DFT results

1. LaCoZn in C2/m: DFT (r2SCAN) (remark: metallic, and in good metals electrons carry most of the heat) Pugh's ratio B/G 2.98, longitudinal elastic wave velocity (v$_{l}$) 3.36 km s⁻¹, shear wave velocity 1.62 km s⁻¹, mean sound speed 1.82 km s⁻¹, Debye temperature T$_{D}$ 197 K, theoretical minimum κ$_{L}$ 0.49 W m-1 K-1
2. C$_{2}$H$_{12}$BI$_{3}$N$_{2}$ in P2$_{1}$/m, monoclinic: r2SCAN+rVV10 Pugh's ratio B/G 2.52, longitudinal elastic wave velocity (v$_{l}$) 2.44 km s⁻¹, shear wave velocity 1.24 km s⁻¹, mean sound speed 1.39 km s⁻¹, Debye temperature T$_{D}$ 175 K, theoretical minimum κ$_{L}$ 0.49 W m-1 K-1
3. Cs$_{4}$HgAs$_{2}$ in R$\bar{3}$m, rhombohedral: r2SCAN+rVV10 Pugh's ratio B/G 2.53, longitudinal elastic wave velocity (v$_{l}$) 2.19 km s⁻¹, shear wave velocity 1.11 km s⁻¹, mean sound speed 1.25 km s⁻¹, Debye temperature T$_{D}$ 103 K, theoretical minimum κ$_{L}$ 0.19 W m-1 K-1
4. C$_{20}$H$_{20}$MnN$_{2}$O$_{8}$ in P$\bar{1}$, triclinic: r2SCAN+rVV10 Pugh's ratio B/G 2.45, longitudinal elastic wave velocity (v$_{l}$) 4.47 km s⁻¹, shear wave velocity 2.30 km s⁻¹, mean sound speed 2.57 km s⁻¹, Debye temperature T$_{D}$ 370 K, theoretical minimum κ$_{L}$ 1.2 W m-1 K-1
5. Sc$_{2}$Zr$_{2}$Ir$_{3}$ in R$\bar{3}$m, rhombohedral: DFT (r2SCAN) (remark: metallic, and in good metals electrons carry most of the heat) Pugh's ratio B/G 2.33, longitudinal elastic wave velocity (v$_{l}$) 4.81 km s⁻¹, shear wave velocity 2.51 km s⁻¹, mean sound speed 2.81 km s⁻¹, Debye temperature T$_{D}$ 312 K, theoretical minimum κ$_{L}$ 0.76 W m-1 K-1
6. Ca$_{2}$ZnO$_{3}$ in Cmc2$_{1}$, orthorhombic: DFT (r2SCAN) Pugh's ratio B/G 3.12, longitudinal elastic wave velocity (v$_{l}$) 6.30 km s⁻¹, shear wave velocity 2.98 km s⁻¹, mean sound speed 3.36 km s⁻¹, Debye temperature T$_{D}$ 408 K, theoretical minimum κ$_{L}$ 1.1 W m-1 K-1
7. La$_{3}$YBi$_{2}$ in P$\bar{4}$m2, tetragonal: r2SCAN+rVV10 (remark: metallic, and in good metals electrons carry most of the heat) Pugh's ratio B/G 2.08, longitudinal elastic wave velocity (v$_{l}$) 3.34 km s⁻¹, shear wave velocity 1.81 km s⁻¹, mean sound speed 2.02 km s⁻¹, Debye temperature T$_{D}$ 186 K, theoretical minimum κ$_{L}$ 0.37 W m-1 K-1
8. Sr2MnFeO6 in Fm-3m: r2SCAN+U (remark: metallic, and in good metals electrons carry most of the heat) Pugh's ratio B/G 1.48, longitudinal elastic wave velocity (v$_{l}$) 7.12 km s⁻¹, shear wave velocity 4.24 km s⁻¹, mean sound speed 4.70 km s⁻¹, Debye temperature T$_{D}$ 622 K, theoretical minimum κ$_{L}$ 1.7 W m-1 K-1
9. TeSe$_{2}$ in P2$_{1}$, monoclinic: r2SCAN+rVV10 Pugh's ratio B/G 2.42, longitudinal elastic wave velocity (v$_{l}$) 2.30 km s⁻¹, shear wave velocity 1.19 km s⁻¹, mean sound speed 1.33 km s⁻¹, Debye temperature T$_{D}$ 126 K, theoretical minimum κ$_{L}$ 0.26 W m-1 K-1
10. Sr4In5Ge2 in P2/m: DFT (r2SCAN) (remark: metallic, and in good metals electrons carry most of the heat) Pugh's ratio B/G 1.76, longitudinal elastic wave velocity (v$_{l}$) 3.54 km s⁻¹, shear wave velocity 2.01 km s⁻¹, mean sound speed 2.24 km s⁻¹, Debye temperature T$_{D}$ 213 K, theoretical minimum κ$_{L}$ 0.43 W m-1 K-1
11. Na$_{3}$Ba$_{3}$BiAs$_{2}$ in P$\bar{6}$2m, hexagonal: r2SCAN+rVV10 Pugh's ratio B/G 1.39, longitudinal elastic wave velocity (v$_{l}$) 3.57 km s⁻¹, shear wave velocity 2.16 km s⁻¹, mean sound speed 2.39 km s⁻¹, Debye temperature T$_{D}$ 225 K, theoretical minimum κ$_{L}$ 0.44 W m-1 K-1
12. GdWN$_{3}$ in P2$_{1}$/m, monoclinic: DFT (r2SCAN) Pugh's ratio B/G 2.39, longitudinal elastic wave velocity (v$_{l}$) 5.09 km s⁻¹, shear wave velocity 2.64 km s⁻¹, mean sound speed 2.96 km s⁻¹, Debye temperature T$_{D}$ 351 K, theoretical minimum κ$_{L}$ 0.92 W m-1 K-1
13. elpasolite K$_{2}$NaInF$_{6}$: DFT (r2SCAN) Pugh's ratio B/G 1.81, longitudinal elastic wave velocity (v$_{l}$) 4.79 km s⁻¹, shear wave velocity 2.70 km s⁻¹, mean sound speed 3.00 km s⁻¹, Debye temperature T$_{D}$ 358 K, theoretical minimum κ$_{L}$ 0.91 W m-1 K-1
14. Ca$_{5}$Sn$_{3}$F in I4/mcm, tetragonal: DFT (r2SCAN) (remark: metallic, and in good metals electrons carry most of the heat) Pugh's ratio B/G 1.52, longitudinal elastic wave velocity (v$_{l}$) 4.52 km s⁻¹, shear wave velocity 2.68 km s⁻¹, mean sound speed 2.97 km s⁻¹, Debye temperature T$_{D}$ 292 K, theoretical minimum κ$_{L}$ 0.60 W m-1 K-1
15. Mn3SiC in Cmcm: DFT (r2SCAN) (remark: metallic, and in good metals electrons carry most of the heat) Pugh's ratio B/G 2.05, longitudinal elastic wave velocity (v$_{l}$) 7.03 km s⁻¹, shear wave velocity 3.82 km s⁻¹, mean sound speed 4.26 km s⁻¹, Debye temperature T$_{D}$ 572 K, theoretical minimum κ$_{L}$ 1.7 W m-1 K-1
16. Ca2As2O7 in P-1: DFT (r2SCAN) Pugh's ratio B/G 1.95, longitudinal elastic wave velocity (v$_{l}$) 6.21 km s⁻¹, shear wave velocity 3.43 km s⁻¹, mean sound speed 3.82 km s⁻¹, Debye temperature T$_{D}$ 484 K, theoretical minimum κ$_{L}$ 1.3 W m-1 K-1
17. CoNi$_{2}$ in I4/mmm, tetragonal: DFT (r2SCAN) (remark: metallic, and in good metals electrons carry most of the heat) Pugh's ratio B/G 2.20, longitudinal elastic wave velocity (v$_{l}$) 6.24 km s⁻¹, shear wave velocity 3.32 km s⁻¹, mean sound speed 3.71 km s⁻¹, Debye temperature T$_{D}$ 503 K, theoretical minimum κ$_{L}$ 1.5 W m-1 K-1
18. MgCdTeSe in Cc: r2SCAN+rVV10 Pugh's ratio B/G 3.16, longitudinal elastic wave velocity (v$_{l}$) 3.73 km s⁻¹, shear wave velocity 1.76 km s⁻¹, mean sound speed 1.98 km s⁻¹, Debye temperature T$_{D}$ 189 K, theoretical minimum κ$_{L}$ 0.41 W m-1 K-1
19. C$_{30}$H$_{18}$O$_{6}$ in P$\bar{1}$, triclinic: r2SCAN+rVV10 Pugh's ratio B/G 2.39, longitudinal elastic wave velocity (v$_{l}$) 3.50 km s⁻¹, shear wave velocity 1.81 km s⁻¹, mean sound speed 2.03 km s⁻¹, Debye temperature T$_{D}$ 284 K, theoretical minimum κ$_{L}$ 0.87 W m-1 K-1
20. SrAg$_{2}$BiSb in P4/nmm, tetragonal: r2SCAN+rVV10 (remark: metallic, and in good metals electrons carry most of the heat) Pugh's ratio B/G 3.00, longitudinal elastic wave velocity (v$_{l}$) 3.25 km s⁻¹, shear wave velocity 1.56 km s⁻¹, mean sound speed 1.76 km s⁻¹, Debye temperature T$_{D}$ 175 K, theoretical minimum κ$_{L}$ 0.40 W m-1 K-1
21. Sr$_{2}$GaSbTe$_{5}$ in Cmc2$_{1}$, orthorhombic: r2SCAN+rVV10 Pugh's ratio B/G 2.01, longitudinal elastic wave velocity (v$_{l}$) 3.29 km s⁻¹, shear wave velocity 1.80 km s⁻¹, mean sound speed 2.01 km s⁻¹, Debye temperature T$_{D}$ 187 K, theoretical minimum κ$_{L}$ 0.37 W m-1 K-1
22. Y$_{2}$ScIn$_{3}$Te$_{6}$ in C2/m, monoclinic: r2SCAN+rVV10 Pugh's ratio B/G 1.51, longitudinal elastic wave velocity (v$_{l}$) 3.35 km s⁻¹, shear wave velocity 1.98 km s⁻¹, mean sound speed 2.20 km s⁻¹, Debye temperature T$_{D}$ 206 K, theoretical minimum κ$_{L}$ 0.40 W m-1 K-1
23. WPd$_{9}$Zn$_{2}$ in P4/mmm, tetragonal: DFT (r2SCAN) (remark: metallic, and in good metals electrons carry most of the heat) Pugh's ratio B/G 2.73, longitudinal elastic wave velocity (v$_{l}$) 4.77 km s⁻¹, shear wave velocity 2.37 km s⁻¹, mean sound speed 2.66 km s⁻¹, Debye temperature T$_{D}$ 323 K, theoretical minimum κ$_{L}$ 0.88 W m-1 K-1
24. ordered La$_{4}$Sn$_{0.5}$Ge$_{2.5}$ in I$\bar{4}$, tetragonal: DFT (r2SCAN) (remark: metallic, and in good metals electrons carry most of the heat) Pugh's ratio B/G 1.72, longitudinal elastic wave velocity (v$_{l}$) 3.80 km s⁻¹, shear wave velocity 2.18 km s⁻¹, mean sound speed 2.42 km s⁻¹, Debye temperature T$_{D}$ 231 K, theoretical minimum κ$_{L}$ 0.47 W m-1 K-1